Computed values

r2SCAN+rVV10 run on Na2S(111) covered by TiN(100) finished: shortest distance across = 2.52 Å, interface dipole = 0.824 eV
r2SCAN+rVV10 run on P41212 Ti5Si4(001) on P42/mnm MgTa2O6(100) finished: shortest distance across = 1.87 Å, interface dipole = -0.960 eV
r2SCAN+rVV10 run on ZrS3(001) covered by W2C(010) finished: shortest distance across = 2.25 Å, interface dipole = -0.270 eV
r2SCAN+rVV10 run on HfSiO4(101) covered by ScAs(100) finished: shortest distance across = 2.10 Å, interface dipole = 0.997 eV
r2SCAN+rVV10 run on InP(100) covered by LiCoO2(10-14), fit 2 finished: shortest distance across = 1.69 Å
r2SCAN+rVV10 run on ScAlN2(010) [wurtzite (10-10)] covered by MoP(10-10), fit 2 finished: shortest distance across = 1.80 Å, interface dipole = 4.01 eV
r2SCAN+rVV10 run on LaInO3(100) covered by RuB2(110) finished: shortest distance across = 1.43 Å, interface dipole = 1.59 eV
r2SCAN+rVV10 run on NaErS2(10-14) covered by Pt(110), fit 2 finished: shortest distance across = 2.31 Å, interface dipole = 1.70 eV
r2SCAN+rVV10 run on LaRhO3(001) covered by NiB(110) finished: shortest distance across = 1.42 Å, interface dipole = 0.685 eV
r2SCAN+rVV10 run on Fm-3m NbN(100) on P63mc CdSe(10-10) finished: shortest distance across = 2.53 Å, interface dipole = -1.42 eV
r2SCAN+rVV10 run on PtO2(010) covered by Nb2GaC(10-10) finished: shortest distance across = 2.01 Å, interface dipole = -3.01 eV
r2SCAN+rVV10 run on Ba3In2O6(001) covered by Nb(110) finished: shortest distance across = 1.96 Å, interface dipole = 2.21 eV
r2SCAN+rVV10 run on trigonal SiO2(10-11) covered by MgSb2O6(001), fit 3 finished: shortest distance across = 1.66 Å
r2SCAN+rVV10 run on InP(110) covered by Ti2AlC(0001), fit 3 finished: shortest distance across = 2.41 Å, interface dipole = 0.439 eV
r2SCAN+rVV10 run on Fm-3m Pt(100) on P-3m1 CaI2(0001), fit 2 finished: shortest distance across = 2.66 Å, interface dipole = 0.914 eV
r2SCAN+rVV10 run on InGaN2(100) [wurtzite (11-20)] covered by Ir2P(110) finished: shortest distance across = 2.19 Å, interface dipole = 0.901 eV
r2SCAN+rVV10 run on Cmcm ZrSi2(001) on P63/mmc BaAgP(10-12) finished: shortest distance across = 2.26 Å, interface dipole = 1.55 eV
r2SCAN+rVV10 run on P63/mmc AlTi4N3(0001) on P63/mmc InSe(0001) finished: shortest distance across = 2.45 Å, interface dipole = -0.255 eV
r2SCAN+rVV10 run on Gd2Sn2O7(110) covered by TaSb2(001) finished: shortest distance across = 1.80 Å, interface dipole = -0.696 eV
r2SCAN+rVV10 run on cubic CdSe(110) covered by Ti3B4(001) finished: shortest distance across = 2.61 Å, interface dipole = -0.688 eV
r2SCAN+rVV10 run on ZrPtGe(100) covered by Y4C5(100) finished: shortest distance across = 2.26 Å, contact potential = 0.286 eV
r2SCAN+rVV10 run on ZnGa2Te4(100) covered by Ba2Nb5O9(001) finished: shortest distance across = 3.19 Å, interface dipole = -3.85 eV
r2SCAN+rVV10 run on OsAl2(001) covered by Ag(100) finished: shortest distance across = 2.52 Å, interface dipole = 1.07 eV
r2SCAN+rVV10 run on As2Se3(010) covered by CuTe(001) finished: shortest distance across = 3.45 Å, interface dipole = -0.186 eV
r2SCAN+rVV10 run on Sc2Te3(001) covered by AlB2-type YSi2(10-10) finished: shortest distance across = 2.79 Å, interface dipole = -0.224 eV
r2SCAN+rVV10 run on K2S(110) covered by Al(111), fit 3 finished: shortest distance across = 2.36 Å, interface dipole = 2.34 eV
r2SCAN+rVV10 run on CsS(011) covered by Al(100) finished: shortest distance across = 3.70 Å, interface dipole = 1.38 eV
r2SCAN+rVV10 run on Cu2ZnSiTe4(001) covered by Zr3AlN(001) finished: shortest distance across = 2.66 Å, interface dipole = -0.914 eV
r2SCAN+rVV10 run on SnWO4(010) covered by TiSi2(010) (Fddd) finished: shortest distance across = 1.65 Å, interface dipole = 0.661 eV
r2SCAN+rVV10 run on BaAu2P4(001) covered by AlInN2(010) [wurtzite (10-10)] finished: shortest distance across = 1.75 Å
r2SCAN+rVV10 run on CaCd2As2(0001) covered by NdHg(100), fit 2 finished: shortest distance across = 3.03 Å, interface dipole = -0.109 eV
r2SCAN+rVV10 run on Cu2HgSiSe4(010) covered by Au(111) finished: shortest distance across = 2.59 Å, interface dipole = 0.543 eV